Calculated properties

optB88-vdW gives Rh replacing Os (Rh(Os)) in Li4OsH6 (R-3c, rhombohedral) (substituted fraction x = 1/4) (remark: doubtful) a net μ_spin per cell of 0.407 μB and a largest on-site spin moment of 0.113 μB. r2SCAN meta-GGA gives Y8C3NSe4 (R-3m) a N(E) within ~0.4 eV of E_F of 0.162 states/eV per atom. SOGGA predicts that neutral antisite Te on the S sublattice (Te(S)) in ordered CdS0.5Te0.5 (I-42d, tetragonal) (40-atom supercell, elemental reference states) (remark: doubtful: it includes the strain energy of another functional's geometry) has a defect formation enthalpy ΔH_f of 0.36 eV. BEEF-vdW predicts that Ti5RhCo4 (P4/mmm, tetragonal) (remark: doubtful: it includes the strain energy of another functional's geometry) has a formation energy from the elements of -0.43 eV atom⁻¹. DFT (PBEsol) predicts that Sb replacing Sn (Sb(Sn)) (site 3 of 3) in PdSn4 (C2/m, monoclinic) (substituted fraction x = 1/24) has a unit-cell edge length a of 9.201 Å, a length of lattice vector b of 9.133 Å, a lattice parameter c of 5.609 Å, an average nearest-neighbor distance at the 2-coordinate dopant site of 2.764 Å and an atomic volume change ΔΩ/Ω_0 of 0.139 %. mBEEF predicts that the TaIr(100) surface (I41/amd, tetragonal) (film 9.7 angstroms in thickness) (remark: doubtful: it includes the strain energy of another functional's geometry) has a specific surface energy of 3.09 J m-2. r2SCAN+rVV10 predicts that the (100) surface of KNaCdSnS4 (I-4) (7.0 Å film) has an IP of 6.38 eV. DFT (PBEsol) gives Cu replacing Ir (Cu(Ir)) in ZrIrRhIn (I-4m2, tetragonal) (substituted fraction x = 1/8) an energy of substitution of 1.26 eV. DFT (PBEsol) gives Fe replacing Pd (Fe(Pd)) in TaPd2 (Immm, orthorhombic) (substituted fraction x = 1/18) an energy of substitution of 1.30 eV. HSE06 hybrid DFT predicts that the (010) surface of MgZn2S3 (Imm2) (11.6 Å film) has a specific surface energy of 0.46 J m-2. r2SCAN meta-GGA predicts that Pt4Cu3 (I4/mmm, tetragonal) has a unit-cell edge length a of 2.745 Å and a lattice parameter c of 25.45 Å. B3PW91 predicts that Si replacing Ge (Si(Ge)) in GeS2 (I-42d, tetragonal) (substituted fraction x = 1/16) has a computed widest band gap in the vicinity of the Fermi level of 4.153 eV and a computed gap between the highest occupied and lowest unoccupied levels of 4.153 eV. When undoped GeS2 (amorphous) is measured, the optical gap is 3.07 eV.